Calculated properties

calcium silver phosphide CaAg<sub>4</sub>P<sub>2</sub> [P4<sub>2</sub>/mnm, No. 136], (001)-oriented surface, 8.2-Å-thick slab by optB88-vdW → average DOS within approximately ±0.2 eV of the Fermi level 0.334 states/eV per atom
LaRhSi [P213], (001) surface, 6.3 Å film by HSE12s+SOC → average DOS within approximately ±0.2 eV of the Fermi level 0.462 states/eV per atom
intermetallic Pt<sub>5</sub>Ni [P-62m, No. 189], (10-10)-oriented surface, 4.1-Å-thick slab by HISS → average DOS within approximately ±0.2 eV of the Fermi level 0.347 states/eV per atom, spin polarization near the Fermi level -29.82 %, largest on-site spin moment 1.018 Bohr magnetons
hafnium molybdenum silicide Hf<sub>2</sub>Mo<sub>3</sub>Si<sub>4</sub> [P2<sub>1</sub>/c, No. 14], (010)-oriented surface, 6.7-Å-thick slab by r2SCAN+SOC → average DOS within approximately ±0.2 eV of the Fermi level 0.472 states/eV per atom
Sr2MgZn, (110) film, about 14 Å thick (on the ordered crystal's own axes) by r2SCAN → average DOS within approximately ±0.2 eV of the Fermi level 0.814 states/eV per atom
strontium nickel silicide SrNi<sub>2</sub>Si<sub>2</sub> [I4/mmm, No. 139], (101)-oriented surface, 3.7-Å-thick slab by r2SCAN (remark: doubtful) → average DOS within approximately ±0.2 eV of the Fermi level 0.589 states/eV per atom
intermetallic MnFePdNi [P3m1, No. 156], (11-20)-oriented surface, 6.4-Å-thick slab by PBEsol (remark: doubtful) → average DOS within approximately ±0.2 eV of the Fermi level 1.243 states/eV per atom, spin polarization near the Fermi level -29.83 %, largest on-site spin moment 3.414 Bohr magnetons
intermetallic BaPtGa [P4/nmm, No. 129], (100)-oriented surface, 11.6-Å-thick slab by PBEsol → average DOS within approximately ±0.2 eV of the Fermi level 0.686 states/eV per atom
cesium silver bismuth chloride CsAgBiCl<sub>6</sub> [C2, No. 5] by HSEsol (remark: doubtful: the average over energy may be far from the value at the Fermi level itself, and can even change the other way) → average DOS within approximately ±0.2 eV of the Fermi level 0.588 states/eV per atom
Hf2Nb2CN2 [Imm2], (010) surface, 4.5 Å film by r2SCAN → average DOS within approximately ±0.2 eV of the Fermi level 0.538 states/eV per atom
intermetallic ZrIrPtZn [I-4m2, No. 119], (100)-oriented surface, 8.2-Å-thick slab by r2SCAN → average DOS within approximately ±0.2 eV of the Fermi level 0.588 states/eV per atom
calcium iridium phosphide CaIrP [I4<sub>1</sub>md, No. 109] by vdW-DF-C09 → average DOS within approximately ±0.2 eV of the Fermi level 0.415 states/eV per atom
uranium molybdenum carbide UMoC<sub>2</sub> [Pnma, No. 62], (001)-oriented surface, 5.5-Å-thick slab by SG4 → average DOS within approximately ±0.2 eV of the Fermi level 1.252 states/eV per atom
intermetallic MgNd<sub>2</sub>Ni<sub>2</sub> [P4/mbm, No. 127] by PBEsol+SOC → average DOS within approximately ±0.2 eV of the Fermi level 3.226 states/eV per atom, largest on-site spin moment 3.020 Bohr magnetons, magnitude of the largest atomic orbital magnetic moment 3.030 Bohr magnetons
tantalum rhodium silicide TaRhSi [Pnma, No. 62], (100)-oriented surface, 9.5-Å-thick slab by r2SCAN → average DOS within approximately ±0.2 eV of the Fermi level 0.355 states/eV per atom
WPt5 [Cmmm], (010) surface, 5.9 Å film by HSE12s → average DOS within approximately ±0.2 eV of the Fermi level 0.915 states/eV per atom
intermetallic IrCu<sub>3</sub> [R-3m, No. 166], (11-20)-oriented surface, 6.5-Å-thick slab by r2SCAN+SOC → average DOS within approximately ±0.2 eV of the Fermi level 0.689 states/eV per atom
intermetallic La<sub>2</sub>Cu<sub>2</sub>Ga [P4/mbm, No. 127], (101)-oriented surface, 7.0-Å-thick slab by PBEsol → average DOS within approximately ±0.2 eV of the Fermi level 0.828 states/eV per atom
intermetallic Ag<sub>9</sub>Cu [C2/m, No. 12], (110)-oriented surface, 11.2-Å-thick slab by r2SCAN+D3(BJ)-ATM → average DOS within approximately ±0.2 eV of the Fermi level 0.293 states/eV per atom
intermetallic VCr<sub>2</sub>Mn [I4/mmm, No. 139], (100)-oriented surface, 4.0-Å-thick slab by PBEsol → average DOS within approximately ±0.2 eV of the Fermi level 1.218 states/eV per atom
intermetallic AuGa [Pnma, No. 62], (100)-oriented surface, 6.1-Å-thick slab by PBEsol+D3 → average DOS within approximately ±0.2 eV of the Fermi level 0.362 states/eV per atom
intermetallic Ca<sub>2</sub>Ag<sub>3</sub>In<sub>2</sub> [C2/m, No. 12], (100)-oriented surface, 15.3-Å-thick slab by r2SCAN → average DOS within approximately ±0.2 eV of the Fermi level 0.539 states/eV per atom
β1-Ni<sub>3</sub>Si, (311)-oriented surface, 4.2-Å-thick slab by HSE06 → average DOS within approximately ±0.2 eV of the Fermi level 0.400 states/eV per atom
intermetallic YFe<sub>4</sub>Sn<sub>6</sub> [I-42m, No. 121], (001)-oriented surface, 9.4-Å-thick slab by HSE06 → average DOS within approximately ±0.2 eV of the Fermi level 0.318 states/eV per atom, spin polarization near the Fermi level 1.64 %, largest on-site spin moment 3.053 Bohr magnetons
Au5Zn2Ga2, (001) film, about 10 Å thick (on the ordered crystal's own axes), with Ag for the outermost Au by LDA → average DOS within approximately ±0.2 eV of the Fermi level 0.241 states/eV per atom
Fe3Ge2 [R-3m] by PBEsol → average DOS within approximately ±0.2 eV of the Fermi level 0.653 states/eV per atom, spin polarization near the Fermi level -55.79 %, VRH shear modulus G 83.43 GPa, E<sub>Hill</sub> 214.9 GPa, c<sub>11</sub> 327.8 GPa, c<sub>12</sub> 149.2 GPa
intermetallic ScZrRu<sub>2</sub> [Fm-3m, No. 225], (110)-oriented surface, 9.0-Å-thick slab by PBEsol → average DOS within approximately ±0.2 eV of the Fermi level 0.909 states/eV per atom
intermetallic Ti<sub>3</sub>WRu<sub>4</sub> [R-3m, No. 166] by PBEsol → average DOS within approximately ±0.2 eV of the Fermi level 1.077 states/eV per atom, VRH shear modulus G 79.05 GPa, E<sub>Hill</sub> 214.8 GPa, c<sub>11</sub> 368.7 GPa, c<sub>12</sub> 204.1 GPa, c<sub>13</sub> 187.6 GPa
intermetallic NiCuAl<sub>2</sub> [R3m, No. 160], (11-20)-oriented surface, 4.1-Å-thick slab by r2SCAN → average DOS within approximately ±0.2 eV of the Fermi level 0.680 states/eV per atom
intermetallic Mg<sub>8</sub>Pt<sub>2</sub>Bi<sub>3</sub> [Cmmm, No. 65], (110)-oriented surface, 15.3-Å-thick slab by HLE17 → average DOS within approximately ±0.2 eV of the Fermi level 0.392 states/eV per atom
intermetallic Ta<sub>2</sub>Nb<sub>2</sub>Ru [I4/mmm, No. 139], (001)-oriented surface, 16.3-Å-thick slab by HISS → average DOS within approximately ±0.2 eV of the Fermi level 0.773 states/eV per atom
intermetallic Ba<sub>2</sub>Pt<sub>2</sub>Al [R-3m, No. 166], (10-11)-oriented surface, 15.0-Å-thick slab by MS0 (remark: doubtful: the cells may differ in a second way, such as a distortion that only some of them made, so their differences needn't come from the stated change) → average DOS within approximately ±0.2 eV of the Fermi level 0.631 states/eV per atom